First-principles data

With RPBE ΔSCF on r2SCAN+rVV10 geometries, we obtain for a C atom (bonded to 3 H and C; one of 2 alike) of intact adsorbed AlMe2(OiPr) on bare TiN(100) (coverage 0.86 per nm²) (remark: not checked against measurements; the hole is probably overscreened in this small cell) a core-level C 1s binding-energy shift (relative to C bonded to 3 H and C in gaseous AlMe2(OiPr), after adding the adsorbate-free surface's work function) of -1.69 eV.

Calculations on gaseous Se(NH2)2⁻ (doublet, anion of: diamidoselenium) with ωB97X-D3(BJ) (remark: the ion is at best metastable) yield a stockholder (Hirshfeld) charge on Se of -0.32 e, a Hirshfeld charge per amido ligand of -0.34 e, a Hirshfeld N_α − N_β for the Se atom of 0.46 and a net Hirshfeld spin per NH2 fragment of 0.27.

With HSE, we obtain for a regular Al-O bond near the interface of amorphous Al2O3 on amorphous InGaZnO4 (0.1 Å into the amorphous InGaZnO4 from interface 1, total charge 0, reaction: Al-O + H2 → Al-H + H-O) (remark: one path at one site in one model; the bonds that change differ from those named; a doubtful saddle; no saddle lies above both ends; not checked against measurements) an activation energy of the forward reaction of 1.58 eV and a barrier height for the reverse reaction of 0.00 eV.

With HSE, we obtain for N on O's site in α-quartz SiO2 [P3221] (charge +1, spin 1, about C1 symmetry, nucleus: O with 2 Si at 1.59 to 1.64 Å, 2.6 Å from the atom with the most spin) (remark: HSE06, which gave the structure, may spread the hole too far) an a_iso(¹⁷O) of -5.99 MHz, an anisotropic part b of the ¹⁷O hyperfine interaction (A∥ = a_iso + 2b) of -5.41 MHz, an eQV_zz/h at the ¹⁷O nucleus of -5.01 MHz, an asymmetry parameter η of 0.09, a net unpaired spin inside the atomic Voronoi polyhedron of 0.062 electrons and a PAW-sphere s spin population of the atom of 0.002 electrons.

Calculations on an O atom (bonded to 3 In and 1 Zn at 1.93 to 2.21 Å) in amorphous InGaZnO_x (In/Ga/Zn molar ratio 2/1/1) (quenched sample no. 6, free of defects) with HSE06 on r2SCAN geometries (remark: such values missed their lab check; a learned potential made the glass; the sign means little, as η is near 1) yield a nuclear quadrupole coupling constant C_Q of ¹⁷O of -1.62 MHz.

Calculations on a surface O atom (bonded to 2 Al, and to B of the adsorbate; 0.3 Å below the adsorbate-free surface's top heavy atom) beside intact adsorbed BCl3 on non-crystalline Al2O3 carrying 7.2 fluorine atoms per nm² of surface (0.90 nm⁻² coverage) with HSE06 ΔSCF on r2SCAN+rVV10 geometries (remark: its lab check passed, but had no case like this; one small patch, and a learned potential made the glass; the surface is metastable, as it has a lower form; partly dissociated, with a bond stretched by over 18%; at best metastable, as a reacted form is lower; a bond of the surface opens) yield an O 1s BE (vs. E_vac of the adsorbate-free surface, one-point calibration to experiment) of 538.31 eV and an O 1s binding energy shift relative to the substrate peak of 0.60 eV.

With ωB97M-V/SMD//B3LYP-D4 with no outer waters, we obtain for the aqueous equilibrium [Co(C2O4)(H2O)4] + C2O4²⁻ ⇌ [Co(C2O4)2(H2O)2]²⁻ + 2 H2O (ligand, in any protonation state: oxalate) (remark: this method missed its lab check; the method's mean absolute error on like measurements is 8.1 log units) a base-10 logarithm of the binding constant K at 25 °C of 9.9 and a Δ_rG° at 25 °C of -56.2 kJ/mol.

With r²SCAN, we obtain for Cl on C's site in 4H-SiC [P63mc] (4H polytype, charge -1, Cs symmetry, atom: the defect's Cl, with 4 Si as neighbours) a largest principal self-force constant with all other atoms frozen of 11.8 eV/Å², an on-site force constant along the intermediate principal axis (all other atoms fixed) of 11.1 eV/Å² and an on-site force constant along the softest direction (all other atoms fixed) of 7.11 eV/Å².

Calculations on gaseous NbMe3⁺ (doublet, cation of: trimethylniobium) with ωB97X-D3(BJ) yield a ZPE correction of 2.780 eV.

Calculations on a Cl atom (bonded to Zr, and to Ru of the surface; one of 2 alike) of intact adsorbed ZrCl4 on bare (0001)-oriented ruthenium surface (0.99 nm⁻² coverage) with r2SCAN on r2SCAN+rVV10 geometries yield a net Bader charge of the chlorine atom in the ground state of -0.62 e, a Q_Bader of Cl (final state, incl. core-hole charge) of -0.04 e and an increase in the adsorbate's Bader electron population with the core hole (an overestimate of the charge transfer) of 0.61.

Calculations on layered hexagonal (held flat) GaN with Sc on 50% of the cation sites, with the dopants filling adjacent basal planes in turn (stress-free, Ga24Sc24N48 cell) with HSE06 on r2SCAN+rVV10 geometries (remark: not checked against measurements) yield an energy relative to the wurtzite-type (B4) structure of 97.9 meV per formula unit.

Calculations on the reaction Mo(CH2CHCH2)Cp(CO)2* → Mo(CH2CHCH2)Cp(CO)* + CO* on Mo(110) precovered with 4.6 O per nm² (A = 1.75 nm²) with harmonic transition-state theory on r2SCAN+rVV10//rev-vdW-DF2 (remark: the same calculation in rev-vdW-DF2 missed its lab check on clean surfaces' barriers; may be too fast, as any rise to the separated fragments isn't counted) yield a log10 of the forward rate constant in s⁻¹ at 200 °C of 9.7, a log10 of the forward rate constant in s⁻¹ at 300 °C of 10.2, a log10 of the forward rate constant in s⁻¹ at 400 °C of 10.7 and a log10 of the reactive uptake coefficient at 300 °C, excluding site blocking by the layer of 0.0.

With ωB97M-V//ωB97X-D3(BJ), we obtain for the gas-phase dissociative electron attachment e⁻ + SiMe3(OH) → SiMe3 + OH⁻ (remark: not checked against measurements) a 0 K thermochemical threshold energy of 3.95 eV.

Calculations on N-doped amorphous In-Zn-O (one N_O, In:Zn = 1:1) (at the oxygen position bound to zinc at 1.97, 1.98 and 2.02 Å and to indium at 2.21 Å before defect formation) with HISS (remark: a learned potential made the glass; not checked against measurements, and a related check on crystals missed; one site in one model) yield an E_c − ε(1-/1+) of 0.93 eV and an ε(1-/1+) − E_v of 1.83 eV.

With B2GP-PLYP-D3(BJ)//ωB97X-D3(BJ), we obtain for gaseous Ti(CH2SiMe3)Cl3 (name: trichloro(trimethylsilylmethyl)titanium) (remark: not checked against measurements) a VIE of 9.82 eV, a vertical electron affinity of 1.55 eV, an EA (adiabatic) of 2.14 eV and an anion vertical electron detachment energy (VEDE) of 2.57 eV.

With r²SCAN, we obtain for an O atom (bonded to 2 In and 2 Ga; 3.23 Å from the defect) at an O vacancy (charge +2; the missing O was bonded to 2 In, 1 Ga and 1 Zn; nearest metals Ga at 2.2 Å, Zn at 2.4 Å, In at 2.4 Å, In at 3.0 Å and Zn at 3.4 Å) in amorphous-phase InGaZnO4 (remark: such values missed their lab check; a learned potential made the glass) a nuclear quadrupole coupling constant C_Q of ¹⁷O of 3.05 MHz and an electric field gradient asymmetry parameter of 0.42.

Calculations on Te_O in baddeleyite-type hafnium dioxide (4-coordinate O site, mean O–Hf bond length 2.20 Å, spin-only moments 1 μB (charge +5) and 0 μB (charge +4), charge +5 in a higher-lying local minimum) with HISS (remark: it has rearranged away from the named sites; one charge is never the lowest (negative U); an unsure charge correction; this method missed its lab check) yield an ε(4+/5+) − E_v of 1.11 eV and an E_c − ε(4+/5+) of 5.47 eV.

With r2SCAN on PBEsol geometries, we obtain for N lattice sites left vacant at random in tantalum mononitride [Fm-3m] (defect-to-lattice-site ratio 2.9:100, corresponding to 6% of the nitrogen positions) (remark: the perfect host distorts too) an approximate Ta share of the projected DOS at the Fermi level of 88 % and an approximate N share of the projected DOS at the Fermi level of 12 %.

Calculations on rutile TiO2 with 1 Ti replaced by Dy and 1 by Ta in a supercell of 8 formula units (space group Cm, lowest-energy configuration sampled, fully relaxed at zero pressure) with HSE06 on r2SCAN+rVV10 geometries (remark: not checked against measurements; 4f levels left out) yield a calculated electronic band gap of 3.61 eV.

Calculations on the Na + Y system (two neutral atoms in free space) (lowest-energy electronic solution found) with scalar-relativistic r2SCAN yield a HOMO eigenvalue at an interatomic distance of 1.8 Å of -3.19 eV, a HOMO eigenvalue at an interatomic distance of 2 Å of -3.22 eV, a HOMO eigenvalue at an interatomic distance of 2.2 Å of -3.12 eV, a HOMO eigenvalue at an interatomic distance of 2.4 Å of -2.95 eV, a HOMO eigenvalue at an interatomic distance of 2.6 Å of -2.79 eV and a HOMO eigenvalue at an interatomic distance of 2.8 Å of -2.64 eV.

With DD-PBE0, we obtain for F interstitial in amorphous In-Ga-Zn-O (In:Ga:Zn = 1:3:2) (site occupied as fluoride at defect charge -1, F lying 2.07 and 2.11 Å from two Zn cations and 2.16 Å from one In, electron chemical potential at the CBM, ½F2 reference state) (remark: a learned potential made the glass; not checked against measurements; one site in one model) a defect formation energy, q = -1 of -3.89 eV.

With HSE06-D3(BJ)//r2SCAN+rVV10, we obtain for MoCl5 adsorbed on OH-covered wurtzite CoO(0001) (5.7 bridging OH/nm²) as a model for the native oxide on Co (supercell area of 1.40 nm²) (remark: not checked against measurements; includes a rearrangement of the surface) an adsorption energy for molecular (undissociated) adsorption, negative if favourable of -4.67 eV.

With HSE06 (partly with r2SCAN force constants) + T-matrix and Boltzmann transport, we obtain for Cr on Si's site in β-Si3N4 [P63/m] (neutral, 2 unpaired electrons, 1e20 defects/cm³, averaged over directions) (remark: the same calculation in r2SCAN missed its lab check; leaves out scattering by the defect's spin or reorientation; this method makes the pure crystal's conductivity far too high) a phonon thermal conductivity at 200 K of 161 W m-1 K-1, a phonon thermal conductivity at 400 K of 82.9 W m-1 K-1 and a phonon thermal conductivity at 600 K of 57.3 W m-1 K-1.

Calculations on Y_Al in w-aluminium nitride (lowest-energy structure taken separately for each charge) with DD-r2SCAN (remark: not checked against measurements) yield a minimum principal component of the elastic dipole tensor for q = 0 (positive = expansive) of 13.9 eV, a middle principal value of the elastic dipole tensor P_ij at q = 0 (positive = expands the crystal) of 19.4 eV and a P_1 in the 0 charge state (elastic dipole principal values ordered P_1 ≥ P_2 ≥ P_3, positive for dilatation of the crystal) of 19.4 eV.

Calculations on the aqueous cleavage of the Si-O bond of Si(OH)2-O in the ring Si(OH)2O(Si(OH)2O) (a cluster model of strained SiO2) by HF (plus 3 explicit H2O, etchant conc. 1 M, proceeding associatively) with PBE0-D3(BJ)/SMD//B3LYP-D4 (remark: this method missed its lab check; in ωB97M-V/SMD it lies below a neighboring minimum, so is no barrier from that side) yield a ΔG‡ of the second TS (Si–O scission with H transfer, 25 °C) measured from the separated reactants of -28.5 kJ/mol.

With HSE, we obtain for P_i in zinc-blende gallium(III) phosphide (charge 0, spin 1/2, about Cs symmetry, nucleus: Ga with 4 P at 2.24 to 2.40 Å, 2.24 Å from the atom with the most spin) (remark: the isotropic part lacks core polarization) an A_iso(⁶⁹Ga) of -52.3 MHz and a dipolar hyperfine coupling T(⁶⁹Ga) (A∥ = A_iso + 2T) of -3.17 MHz.

With r2SCAN+rVV10, we obtain for the reaction HfCl4 → HfCl3* + Cl* (with further changes of bonds) on NiSi(010) without adsorbates, in the Pnma convention that takes b as the shortest axis (supercell area of 1.13 nm²) (remark: this method missed its lab check on barriers; includes a rearrangement of the surface; the slab has a lower form) an activation energy from the adsorbed state of 0.49 eV.

Calculations on the gas-phase dissociation BaI2⁺ (rearranged) → BaI + I⁺ with ωB97M-V//ωB97X-D3(BJ) (remark: not checked against measurements) yield a 0 K dissociation energy of 6.32 eV.

Calculations on the aqueous oxidation of the Si-Si bond of Si(OH)3-SiH3 (a cluster model of silicon) by HO2⁻ (2 further explicit waters, etchant at 1 mol/L, multistep oxidation) with LC-ωPBE-D3(BJ)/SMD//B3LYP-D4 (remark: this method missed its lab check) yield an overall free-energy barrier ΔG‡ (25 °C, largest climb from the reactants or any earlier minimum) of 52.3 kJ/mol and a log10 of the Eyring rate constant per bond (s⁻¹) at 25 °C and 1 M etchant of 3.6.

Calculations on Ia-3 In2O3 with 9.5×10²⁰ Sc atoms/cm³ occupying 3.12% of the In positions (ordered neutral dopants, site CN = 6 (O neighbors), undoped-host lattice (r2SCAN), site sym. 2, w/o SOC) with r²SCAN (remark: not checked against measurements; another form is close in energy, and other methods may prefer it) yield a calculated gap between occupied and unoccupied bands of the doped supercell at the sampled k-points of 1.728 eV.

With r2SCAN-D4//ωB97X-D3(BJ), we obtain for the gas-phase dissociative electron attachment e⁻ + (SiMeCl2)2 → CH3SiClSiCl2CH3 + Cl⁻ (parent molecule: 1,1,2,2-tetrachloro-1,2-dimethyldisilane) (remark: not checked against measurements) a 0 K thermochemical threshold energy of 1.04 eV.

With HSE06 on r2SCAN+rVV10 geometries, we obtain for a substrate-free Hf0.5Zr0.5O2 film with a thickness of 6 cation layers, cut parallel to the (010) plane of the polar Pca21 crystal (polarization along c, alternating Hf and Zr planes, 2 O per 27 Å² cell on each surface replaced by 2 F each) (remark: not checked against measurements; it may have no barrier to the lower form; only metastable; the k-mesh can miss a band edge) a two-surface average ionization energy (IE) of 8.46 eV, an E_ea averaged over the two sides of 2.87 eV and a calculated electronic band gap (counting any surface states) of 5.59 eV.